DFT results

triclinic C6H14AgN4O12 [P-1] | MACE-MPA-0 (machine-learned potential) (remark: doubtful: it includes the strain energy of another functional's geometry) | ΔHf: -0.94 eV/atom
orthorhombic Ga2AlN3 [C222] | r2SCAN | ΔHf: -1.00 eV/atom
orthorhombic Al4ZrGeSe10 [Amm2] | HSE06 (remark: doubtful: it includes the strain energy of another functional's geometry) | ΔHf: -0.74 eV/atom
TaSn2S2Se4 [C2/m] | r²SCAN+rVV10 (remark: doubtful: it includes the strain energy of another functional's geometry) | ΔHf: -0.62 eV/atom
Sn6Se5Te [P-3m1] | PET-OMAD-S (machine-learned potential) | ΔHf: -0.42 eV/atom
trigonal Zr3S2Se2Te2 [P-3m1], ordered P-3m1 structure with 17% unlike-atom pairs | HSE06+D3(BJ) (remark: doubtful: it includes the strain energy of another functional's geometry) | ΔHf: -1.45 eV/atom
monoclinic Pt3Ni4 [C2/m] | PET-OMat-S (machine-learned potential) | ΔHf: -0.08 eV/atom
tetragonal Ti2TaAl [P4/mmm] | RPA@r²SCAN | ΔHf: -0.20 eV/atom